DFT results

We ran ωB97X-D3(BJ) on gaseous Co(acac)(CO) (name: (acetylacetonato)(carbonyl)cobalt) and found that its Co Hirshfeld charge is 0.26 e, its Hirshfeld charge on the acac ligand is -0.26 e, its Hirshfeld charge on the CO ligand is -0.01 e, its net Hirshfeld spin population at the Co site is 2.00, its Hirshfeld fragment spin population of acac is 0.08 and its Hirshfeld spin population of the CO ligand is -0.07.